Computed values

1. AlTe (space group P-3m1): r2SCAN+rVV10 Al–Al nearest-neighbor distance 2.55 angstrom, shortest Al–Te distance 2.68 angstrom
2. ZnCoTe3O8 (space group #5): r2SCAN+U shortest Te–O distance 1.88 angstrom, shortest Zn–O distance 2.01 angstrom, shortest Co–O distance 2.02 angstrom
3. hexagonal Mn3Ge (space group P63/mmc): r2SCAN shortest Mn–Ge distance 2.67 angstrom, Mn–Mn nearest-neighbor distance 2.67 angstrom
4. Hf2TiNi2Pd2As4 (space group #6): r2SCAN shortest Ni–As distance 2.40 angstrom, shortest Pd–As distance 2.44 angstrom, shortest Ti–As distance 2.51 angstrom, shortest Hf–As distance 2.68 angstrom
5. ZrRhCuIn (space group F-43m): r2SCAN shortest Rh–In distance 2.79 angstrom, shortest Zr–Cu distance 2.79 angstrom, shortest Zr–Rh distance 2.79 angstrom
6. Sr3Ir2C (space group C2/c): r2SCAN shortest Ir–C distance 1.89 angstrom, shortest Sr–C distance 2.84 angstrom
7. RbInTiF6 (space group #8): r2SCAN+U shortest Ti–F distance 1.84 angstrom, shortest In–F distance 2.51 angstrom, shortest Rb–F distance 2.86 angstrom
8. Sn8Sb3 (space group #166): r2SCAN+rVV10 Sn–Sn nearest-neighbor distance 3.01 angstrom, shortest Sn–Sb distance 3.02 angstrom
9. La6Ge2Bi (space group #71): r2SCAN Ge–Ge nearest-neighbor distance 2.58 angstrom, shortest La–Ge distance 3.08 angstrom, shortest La–Bi distance 3.43 angstrom
10. RaMg2OsH8 (space group #131): r2SCAN shortest Os–H distance 1.69 angstrom, shortest Mg–H distance 1.96 angstrom, shortest Ra–H distance 2.72 angstrom
11. C10H14F3NO3S (space group #4): r2SCAN+rVV10 shortest H–N distance 1.03 angstrom, shortest C–H distance 1.08 angstrom, shortest C–O distance 1.21 angstrom, C–C nearest-neighbor distance 1.33 angstrom, shortest C–F distance 1.35 angstrom, shortest O–S distance 1.50 angstrom
12. BaUZrS6 (space group P-31c): r2SCAN+rVV10 shortest U–S distance 2.54 angstrom, shortest Zr–S distance 2.55 angstrom, shortest Ba–S distance 3.14 angstrom
13. Ag4AuZn3 (space group #25): r2SCAN Zn–Zn nearest-neighbor distance 2.55 angstrom, shortest Au–Zn distance 2.59 angstrom, shortest Ag–Zn distance 2.64 angstrom
14. La2Pt4ZnSb3 (space group #115): r2SCAN shortest Pt–Sb distance 2.59 angstrom, shortest Pt–Zn distance 2.61 angstrom, shortest La–Pt distance 3.44 angstrom
15. Fr2NaCoF6 (space group #12): r2SCAN+U shortest Co–F distance 1.91 angstrom, shortest Na–F distance 2.30 angstrom, shortest Fr–F distance 3.16 angstrom
16. Zr2TiRh5 (space group Pbam): r2SCAN shortest Ti–Rh distance 2.57 angstrom, shortest Zr–Rh distance 2.70 angstrom
17. RbAg2SbCl6 (space group #146): r2SCAN+rVV10 shortest Sb–Cl distance 2.58 angstrom, shortest Ag–Cl distance 2.61 angstrom, shortest Rb–Cl distance 3.19 angstrom
18. V2Cl3F (space group #12): r2SCAN+U+rVV10 shortest V–F distance 2.08 angstrom, shortest V–Cl distance 2.46 angstrom
19. CeUCl6 (space group #174): r2SCAN+U shortest Ce–Cl distance 2.93 angstrom, shortest U–Cl distance 2.93 angstrom
20. Zr2CI2 (space group #164): r2SCAN+rVV10 shortest Zr–C distance 2.38 angstrom, shortest Zr–I distance 2.98 angstrom
21. La2PdZn7 (space group #115): r2SCAN Zn–Zn nearest-neighbor distance 2.47 angstrom, shortest Pd–Zn distance 2.54 angstrom, shortest La–Pd distance 3.30 angstrom
22. MgGa6 (space group #123): r2SCAN Ga–Ga nearest-neighbor distance 2.72 angstrom, shortest Mg–Ga distance 2.87 angstrom
23. Mg4Pt2Au (space group #166): r2SCAN shortest Mg–Pt distance 2.66 angstrom, shortest Mg–Au distance 2.79 angstrom
24. Mg3MnS4 (space group #215): r2SCAN shortest Mn–S distance 2.43 angstrom, shortest Mg–S distance 2.45 angstrom